Calculated properties

Crystal & Symmetry & Case & Method & Remark & Result \\
\hline
Pb$_{2}$MgI$_{6}$ & No. 12 & two-dimensional structure, 3 layers & SCAN+rVV10 & - & calculated energy gap 2.75 eV \\
Heusler MnFe2Al & Fm-3m & Mo substituting for Mn, 1 in 8 & DFT (r2SCAN) & not the ground state; doubtful & substitution energy 0.23 eV \\